DFT results

crystal, case, functional, remark, result
RP-phase Sr5Ti4O13 with 2 Sn_Ti per 2 f.u., "lowest arrangement found, stress-free, space group Aea2", r²SCAN+rVV10, not checked against measurements; its symmetry isn't settled, O contribution to the valence band maximum 0.98; Ti weight at the conduction band minimum (CBM) 0.95
perovskite-phase KNbO3, "epitaxial (111) film, -2% in-plane biaxial strain, R3m symmetry", r²SCAN+rVV10, not checked against measurements, O contribution to the valence band maximum 1; Nb weight at the conduction band minimum (CBM) 0.85; O weight at the conduction band minimum (CBM) 0.13